1. SiO2 on Si(001), Si dangling bond (backed by three Si, a model of the Pb1 centre) with added S (charge 0; spin moment 1 μB; 0.3 Å into the Si from the interface; nearest its centre are Si at 1.0 Å, S at 1.0 Å and Si at 2.2 Å) in a stack: PBEsol on HSE06 geometries (remark: atoms' shifts narrowly missed their lab check; one small model of the interface) defect-induced initial-state Si 2p core-level shift for one atom 4.0 Å from the defect center 0.13 eV, defect-induced initial-state O 1s core-level shift for one atom 4.0 Å from the defect center -0.06 eV, defect-induced initial-state O 1s core-level shift for one atom 4.2 Å from the defect center 0.07 eV, defect-induced initial-state Si 2p core-level shift for one atom 4.4 Å from the defect center 0.02 eV, defect-induced initial-state O 1s core-level shift for one atom 4.4 Å from the defect center -0.06 eV
2. SiO2 on 4H-SiC(11-20), Si on C's site (charge +4; 2.4 Å into the 4H-SiC from the interface; nearest its centre are Si at 0.0 Å, C at 1.9 Å and C at 1.9 Å) in a stack: PBEsol on HSE06 geometries (remark: atoms' shifts narrowly missed their lab check; one small model of the interface; includes a wider rearrangement of the stack; atoms move off their sites) initial-state Si 2p binding-energy shift caused by the defect (one atom 3.1 Å from the defect's centre, the 6th highest in value of 7 sorts there) 1.25 eV, initial-state Si 2p binding-energy shift caused by the defect (one atom 3.1 Å from the defect's centre, the 5th highest in value of 7 sorts there) 1.41 eV, initial-state Si 2p binding-energy shift caused by the defect (one atom 3.1 Å from the defect's centre, the 4th highest in value of 7 sorts there) 1.65 eV, initial-state defect-induced Si 2p BE shift (mean of 2 atoms, 3.1 Å from the defect's centre, 3rd highest of 7 sorts there) 1.86 eV, initial-state contribution to the defect-induced Si 2p binding-energy shift ΔE_B of an individual atom 3.1 Å from the defect center (algebraically 2nd highest of 7 distinct shifts at that distance) 1.91 eV, initial-state contribution to the defect-induced Si 2p binding-energy shift ΔE_B of an individual atom 3.1 Å from the defect center (algebraically largest of 7 distinct shifts at that distance) 2.31 eV
3. GaN with Si3N4 films on its polar faces, N vacancy (charge +3; 4.0 Å into the amorphous Si3N4 from the interface at the N face (000-1) of GaN; nearest its centre are Si at 1.7 Å, N at 1.7 Å and N at 2.1 Å) in a stack: PBEsol on HSE06 geometries (remark: atoms' shifts narrowly missed their lab check; one small model of the interface) defect-induced initial-state Si 2p core-level shift for one atom 1.7 Å from the defect center 2.00 eV, defect-induced initial-state N 1s core-level shift for one atom 1.7 Å from the defect center 1.17 eV, defect-induced initial-state N 1s core-level shift for one atom 2.1 Å from the defect center 2.88 eV, defect-induced initial-state N 1s core-level shift for one atom 2.2 Å from the defect center 1.66 eV, defect-induced Si 2p core-level binding energy shift (initial-state approximation, single atom at 2.3 Å from the defect centre, lower-valued of 2 groups there) 1.14 eV, defect-induced ΔE_B(Si 2p) (initial state, one atom 2.3 Å from the defect center, higher of 2 distinct values there) 1.22 eV
4. model 2 of the amorphous SiO2/amorphous InGaZnO4 heterostructure, O vacancy with added F (charge +1; 0.5 Å into the amorphous SiO2 from the interface; nearest its centre are F at 0.0 Å, Si at 1.6 Å and In at 2.3 Å) in a stack: PBEsol on HSE06 geometries (remark: atoms' shifts narrowly missed their lab check; one small model of the interface; includes a wider rearrangement of the stack) defect-induced initial-state Si 2p core-level shift for one atom 1.6 Å from the defect center 0.77 eV, defect-induced initial-state In 3d core-level shift for one atom 2.3 Å from the defect center 0.67 eV, defect-induced initial-state O 1s core-level shift for one atom 2.5 Å from the defect center 0.60 eV, defect-induced O 1s core-level binding energy shift (initial-state approximation, single atom at 2.6 Å from the defect centre, lower-valued of 2 groups there) 0.23 eV, defect-induced ΔE_B(O 1s) (initial state, one atom 2.6 Å from the defect center, higher of 2 distinct values there) 0.52 eV, defect-induced initial-state O 1s core-level shift for one atom 3.0 Å from the defect center 0.41 eV
5. HfO2/SiO2 on Si0.5Ge0.5(001) pseudomorphically strained to Si, Si dangling bond (backed by one Ge, one O and one Si) (charge -1; at the Si0.5Ge0.5/SiO2 interface at the channel's lower face; nearest its centre are Si at 0.0 Å, O at 1.7 Å and Si at 2.4 Å) in a stack: PBEsol on HSE06 geometries (remark: atoms' shifts narrowly missed their lab check; one small model of the interface; the alloy is an ordered stand-in) defect-induced initial-state Si 2p core-level shift for one atom 0.0 Å from the defect center -1.00 eV, defect-induced initial-state O 1s core-level shift for one atom 1.7 Å from the defect center -0.64 eV, defect-induced initial-state Si 2p core-level shift for one atom 2.4 Å from the defect center -0.46 eV, defect-induced initial-state Ge 2p core-level shift for one atom 2.5 Å from the defect center -0.50 eV, defect-induced initial-state Si 2p core-level shift for one atom 3.3 Å from the defect center -0.35 eV, defect-induced initial-state O 1s core-level shift for one atom 3.8 Å from the defect center 0.00 eV
6. unstrained Si0.75Ge0.25(001) with an overlayer of SiO2, Ge dangling bond (backed by three Si) (charge 0; spin moment 1 μB; 0.6 Å into the Si0.75Ge0.25 from the interface; nearest its centre are Ge at 0.0 Å, Si at 2.3 Å and Si at 2.4 Å) in a stack: PBEsol on HSE06 geometries (remark: atoms' shifts narrowly missed their lab check; one small model of the interface; the alloy is an ordered stand-in) defect-induced initial-state Si 2p binding-energy shift averaged over 2 atoms 3.7 Å from the defect center -0.02 eV, defect-induced initial-state Si 2p core-level shift for one atom 3.9 Å from the defect center 0.00 eV, defect-induced initial-state Si 2p binding-energy shift averaged over 3 atoms 4.0 Å from the defect center 0.00 eV, defect-induced initial-state O 1s binding-energy shift averaged over 2 atoms 4.0 Å from the defect center -0.01 eV, defect-induced initial-state Si 2p core-level shift for one atom 4.1 Å from the defect center 0.00 eV
7. HfO2/SiO2 on Si0.75Ge0.25(001) pseudomorphically strained to Si, Si dangling bond (backed by two Ge and one O) with added Cl (charge 0; 0.5 Å into the amorphous SiO2 from the Si0.75Ge0.25/SiO2 interface at the channel's lower face; nearest its centre are Si at 1.0 Å, Cl at 1.0 Å and O at 2.1 Å) in a stack: PBEsol on HSE06 geometries (remark: atoms' shifts narrowly missed their lab check; one small model of the interface; the alloy is an ordered stand-in) defect-induced initial-state Si 2p core-level shift for one atom 1.0 Å from the defect center 0.67 eV, defect-induced initial-state O 1s core-level shift for one atom 2.1 Å from the defect center 0.07 eV, defect-induced initial-state Ge 2p core-level shift for one atom 2.9 Å from the defect center 0.05 eV, defect-induced initial-state Ge 2p core-level shift for one atom 3.0 Å from the defect center 0.08 eV, defect-induced O 1s core-level binding energy shift (initial-state approximation, single atom at 3.7 Å from the defect centre, lower-valued of 2 groups there) -0.10 eV, defect-induced ΔE_B(O 1s) (initial state, one atom 3.7 Å from the defect center, higher of 2 distinct values there) -0.02 eV
8. Si4O5N2 layer on the (001) surface of silicon, Si dangling bond (backed by two N and one O) with added Cl (charge 0; 4.2 Å into the amorphous Si4O5N2 from the interface; nearest its centre are Cl at 1.0 Å, Si at 1.0 Å and O at 2.1 Å) in a stack: PBEsol on HSE06 geometries (remark: atoms' shifts narrowly missed their lab check; one small model of the interface) defect-induced initial-state Si 2p core-level shift for one atom 3.6 Å from the defect center -0.03 eV, defect-induced initial-state O 1s core-level shift for one atom 3.7 Å from the defect center -0.08 eV, defect-induced Si 2p core-level binding energy shift (initial-state approximation, single atom at 3.7 Å from the defect centre, lower-valued of 2 groups there) -0.03 eV, defect-induced ΔE_B(Si 2p) (initial state, one atom 3.7 Å from the defect center, higher of 2 distinct values there) 0.15 eV, defect-induced initial-state N 1s core-level shift for one atom 3.9 Å from the defect center 0.04 eV, defect-induced initial-state O 1s core-level shift for one atom 4.3 Å from the defect center 0.03 eV
9. monoclinic HfO2(001) on amorphous SiO2, O vacancy (charge 0; 3.4 Å into the amorphous SiO2 from the interface; nearest its centre are Si at 1.3 Å, Si at 1.4 Å and O at 2.5 Å) in a stack: PBEsol on HSE06 geometries (remark: atoms' shifts narrowly missed their lab check; one small model of the interface) defect-induced initial-state Si 2p core-level shift for one atom 3.5 Å from the defect center 0.04 eV, defect-induced initial-state Si 2p binding-energy shift averaged over 2 atoms 3.6 Å from the defect center 0.03 eV, defect-induced initial-state Si 2p core-level shift for one atom 3.7 Å from the defect center -0.01 eV, defect-induced initial-state O 1s core-level shift for one atom 3.8 Å from the defect center -0.01 eV, defect-induced initial-state O 1s binding-energy shift averaged over 2 atoms 3.9 Å from the defect center -0.01 eV, defect-induced initial-state Si 2p core-level shift for one atom 4.0 Å from the defect center 0.09 eV
10. metal-insulator-metal stack (amorphous SiO2, TiN(001) electrodes, O excess of 1.7 atoms/nm²), O vacancy (3.9 Å into the amorphous SiO2 from the electrode's outer plane; nearest its centre are Si at 1.4 Å, Si at 1.5 Å and O at 2.2 Å) in a stack: PBEsol on r2SCAN geometries (remark: atoms' shifts narrowly missed their lab check; one small model of the interface) defect-induced initial-state Si 2p core-level shift for one atom 3.5 Å from the defect center -0.05 eV, defect-induced initial-state Si 2p core-level shift for one atom 3.8 Å from the defect center 0.04 eV, defect-induced initial-state O 1s core-level shift for one atom 3.9 Å from the defect center 0.06 eV, defect-induced initial-state N 1s core-level shift for one atom 4.0 Å from the defect center 0.01 eV